[TM] BaGaZn (P63/mmc, hexagonal): calculated Eg = 0.00 eV
[PBEsol+DMFT] (1 1 0) Ge2RuW surface (Fm-3m, cubic), 4.3 Å thick film: calculated Eg = 0.00 eV